Crystal	System	Theory	Remark	Shortest H-Ta distance from the solute [Å]	Shortest H-Si distance from the solute [Å]	Shortest H-N distance from the solute [Å]	q_Bader of the H solute [e]	V_Vor(H solute) [Å^3]
interstitial H at the coincidence interface of tetragonal MoSi2(110) with Ta-terminated WC-type TaN(0001)	most stable site, one solute atom per 0.71 nm², matched at 4:9 surface cells, rotated by 0.1°, TaN strained by 2.8% and 2.5%	r2SCAN	an idealized interface, with no sites tried inside the TaN	1.84	2.30	2.49	-0.60	9.5